Simulation summary

When tetragonal Rb2Ca2AsSb (P4mm) is calculated with LDA, the volume is 35.4 Å³ per atom. When hexagonal GaVC2 (P6_3mc) is calculated with PET-OMat-S+D3(BJ) (machine-learned potential), the volume is 12.0 Å³ per atom.